At the r²SCAN+rVV10 level, the Rb₂S₅(001) surface (P2₁2₁2₁, orthorhombic) (Rb termination above S) shows a scalar surface stress ½ Tr f (positive if tensile) of 0.2 N/m.

According to HSE, the (110) surface of Ca3Al2As4 (C2/c) (ending in Ca over As, from the bulk band edges) has an E_vac − E_CBM of 1.92 eV.

According to r²SCAN with HSE06 band edges, the V_Ti defect in TiSn₃O₈ (Immm, orthorhombic) (remark: further charges may be stable) has a trap level Et − Ev (+1/+2) of 0.44 eV, a trap depth Ec − Et (+1/+2) of 3.32 eV, a trap level Et − Ev (0/+1) of 1.21 eV, a trap depth Ec − Et (0/+1) of 2.55 eV, a trap level Et − Ev (-3/0) of 1.74 eV and a trap depth Ec − Et (-3/0) of 2.02 eV.

At the r²SCAN level, the MgAu₅Ga(100) surface (P4/mmm, tetragonal) (half a plane of MgAu₂ termination above Au₃Ga) shows a surface energy σ of 0.93 J m-2.

At the r²SCAN level, Bi₆ZrO₁₂ (R-3, rhombohedral) shows an atomic volume of 15.3 Å3/atom.

At the r²SCAN+rVV10 with HSE06 band edges level, the Cd_Ag defect in AgCdInS₃ (Cm, monoclinic) shows a trap level Et − Ev (0/+1) of 1.23 eV and a trap depth Ec − Et (0/+1) of 0.02 eV.

According to r²SCAN, the Heusler Pd₂MnAl(110) surface (Pd₂MnAl termination above Pd₂MnAl) has a surface energy σ of 1.42 J m-2.

At the HSE level, Se vacancy in Ge4Se3S (P-1) (site 2i at 0.3 0.3 0.35) (remark: further charges may be stable) shows a trap level Et − Ev (0/+2) of 0.64 eV, a trap depth Ec − Et (0/+2) of 0.83 eV, a trap level Et − Ev (-1/0) of 0.88 eV, a trap depth Ec − Et (-1/0) of 0.58 eV, a trap level Et − Ev (-2/-1) of 0.96 eV and a trap depth Ec − Et (-2/-1) of 0.50 eV.

At the r²SCAN level, the Zr₃Se(001) surface (P4₂/n, tetragonal) (Se (out of ZrSe) termination above Zr (out of ZrSe) and Zr) shows a scalar surface stress ½ Tr f (positive if tensile) of 1.8 N/m.

At the HSE level, the Sr₂VO(AsO₄)₂(10-1) surface (Cc, monoclinic) (O termination above O and O, from the bulk band edges) shows an E_vac − E_VBM of 6.96 eV.

At the r²SCAN+rVV10 level, SiAsSe₃ (R-3, rhombohedral) shows an energy above the hull (EAH) of 66 meV/atom, an atomisation energy per atom of 3.48 eV/atom and a ρ of 4.37 g cm⁻³.

At the r²SCAN level, the HfAu₃(021) surface (Pmmn, orthorhombic) (HfAu₃ termination above HfAu₃) shows a Δz of surface Au (positive away from the slab center) of -0.08 Å and a Δz of surface Hf (positive away from the slab center) of -0.37 Å.

According to r²SCAN+rVV10 with HSE06 band edges, the V_Te defect in BaYCuTe₃ (Cmcm, orthorhombic) (at (0, 0.36, 0.56), Wyckoff 8f) (remark: further charges may be stable) has a trap level Et − Ev (0/+2) of 0.74 eV and a trap depth Ec − Et (0/+2) of 0.43 eV.

At the r²SCAN level, the Co₆GaAl₅(001) surface (Cmmm, orthorhombic) (half a plane of GaAl₂ termination above 3 Co) shows a surface energy σ of 2.89 J m-2.

According to r²SCAN, BiInO2 (P63/mmc) has a ΔEf of -1.36 eV/atom.

At the r²SCAN+rVV10 level, SnIrS3 (P21/m) shows an exfoliation energy per unit area of 21.8 meV/Å^2, an energy cost per atom of exfoliating a layer of 51 meV/atom, an exfoliation energy from a more stable stacking of 23.0 meV/Å^2, a Fermi-level DOS of the isolated layer of 0.27 per eV per atom and a single-layer band overlap of 0.25 eV.